{"formula": "Ba2WO5", "sg": "Pnma", "case": "(001) surface, ending in Ba over O, from the bulk band edges", "xc": "DFT (r2SCAN)", "E_vac − E_CBM [eV]": 0.72}
{"formula": "Ag3P2S8Y", "sg": "No. 15", "case": "(110) facet, top layer AgS, then Ag and S, from the bulk band edges", "xc": "hybrid DFT (HSE06)", "E_vac − E_CBM [eV]": 2.82}
{"formula": "BaO4Sn3", "sg": "No. 190", "case": "(21-30) facet, top layer Sn, then Sn, SnO2 (out of Sn2O2) and 2 O, from the bulk band edges", "xc": "DFT (r2SCAN)", "E_vac − E_CBM [eV]": 2.92}
{"formula": "Cu2MgS3SeSi", "sg": "No. 8", "case": "(11-2) facet, top layer Cu, then S, from the bulk band edges", "xc": "hybrid DFT (HSE06)", "E_vac − E_CBM [eV]": 3.18}
{"formula": "As2Se3", "sg": "C2/m", "case": "(001) surface, ending in As over Se, from the bulk band edges", "xc": "hybrid DFT (HSE06)", "E_vac − E_CBM [eV]": 3.98}
{"formula": "C10H18N2O7", "sg": "Pc", "case": "(010) surface, ending in half a plane of H over HO (out of CHO), H (out of CH), CH, CH (out of CH2), C (out of CH3), H, O, C (out of CON), ON (out of CON), 3 H (out of CH3), H (out of CH2), C (out of CH), C (out of CHO), H, half a plane of H and H, from the bulk band edges", "xc": "hybrid DFT (HSE06)", "E_vac − E_CBM [eV]": 0.90}
{"formula": "As2CuO8Zn2", "sg": "No. 2", "case": "(11-1) facet, top layer O, then O and ZnO, from the bulk band edges", "xc": "hybrid DFT (HSE06)", "E_vac − E_CBM [eV]": 5.57}
{"formula": "Al2Ca5O14Si3", "sg": "No. 15", "case": "(10-1) facet, top layer Si, then CaO, from the bulk band edges", "xc": "hybrid DFT (HSE06)", "E_vac − E_CBM [eV]": -0.12}
{"formula": "BaO12Sr3Ti4", "sg": "No. 107", "case": "(100) facet, top layer half a plane of Ti4O8, then BaSr3O4, from the bulk band edges", "xc": "DFT (r2SCAN)", "E_vac − E_CBM [eV]": 3.59}
{"formula": "AlNbO5Sr", "sg": "No. 15", "case": "(10-2) facet, top layer 2 O, then SrAlNbO, from the bulk band edges", "xc": "hybrid DFT (HSE06)", "E_vac − E_CBM [eV]": 3.00}
{"formula": "Ca2MgCrN4", "sg": "Pmn21", "case": "(010) surface, ending in Ca2N2 over MgCr, from the bulk band edges", "xc": "hybrid DFT (HSE06)", "E_vac − E_CBM [eV]": 1.04}
{"formula": "GeMg2N4Sn", "sg": "No. 31", "case": "(010) facet, top layer Mg2N2, then SnGeN, from the bulk band edges", "xc": "DFT (r2SCAN)", "E_vac − E_CBM [eV]": 3.08}
{"formula": "KNH2SO3", "sg": "Pbcm", "case": "(100) surface, ending in K over N, from the bulk band edges", "xc": "DFT (r2SCAN)", "E_vac − E_CBM [eV]": 0.13}
{"formula": "C18H12F4MnN2O6", "sg": "No. 2", "case": "(10-1) facet, top layer H (out of CH), then HO2F (out of CH2O2F), F (out of CNF), C and 2 C, from the bulk band edges", "xc": "hybrid DFT (HSE06)", "E_vac − E_CBM [eV]": 3.65}
{"formula": "CuO8V3", "sg": "No. 2", "case": "(001) facet, top layer half a plane of Cu, then O, from the bulk band edges", "xc": "hybrid DFT (HSE06)", "E_vac − E_CBM [eV]": 5.56}
{"formula": "Sr8RhSi2O14", "sg": "C2", "case": "(100) surface, ending in O over O and Sr, from the bulk band edges", "xc": "hybrid DFT (HSE06)", "E_vac − E_CBM [eV]": 2.97}